Calculated properties

formula  functional  remark  E_m of the Te interstitial/interstitialcy along [1-10] [eV]  E_m of the Te interstitial/interstitialcy along [11-4] [eV]
diffusion of Te along the Σ9 (221)[1-10] symmetric tilt grain boundary of fcc Ag  RPBE  the same calculation in r2SCAN missed its lab check; may depend on the cell's width  0.39  0.52